| Crystal | Case | Method | Remark | Core-level O 1s binding energy (from the vacuum level of the adsorbate-free surface, calibrated to one measured line) [eV] | Core-level O 1s binding-energy shift (relative to the substrate's own line) [eV] |
|---|---|---|---|---|---|
| bare monoclinic HfO2(-111) | surface O atom (bonded to 2 Hf, and to Cl of the adsorbate; 0.1 Å above the adsorbate-free surface's top heavy atom) beside reacted Cl2 (split into Cl (on O) and Cl (on Hf)), coverage 0.76 per nm² | PBEsol ΔSCF on r2SCAN+rVV10 geometries | its lab check passed, but had no case like this; other products may be lower; less sure, as electrons probably drifted into a level that the hole pulls down | 537.64 | 1.99 |